monoclinic NpYK2Te4 (P2/m), 237Np Mössbauer effect by r2SCAN+rVV10 => Np isomer shift δ (vs. NpAl2) 24 mm/s
rhombohedral NpPaO4 (R-3m), 237Np Mössbauer effect by r²SCAN => Np isomer shift δ (vs. NpAl2) 27 mm/s
KTlNpCl6 (P-31c), 237Np Mössbauer spectrum by r²SCAN => Np isomer shift δ (vs. NpAl2) -5 mm/s
Cs2NpCl4F2 (I4/mmm), 237Np Mössbauer spectrum by r²SCAN => Np isomer shift δ (vs. NpAl2) -7 mm/s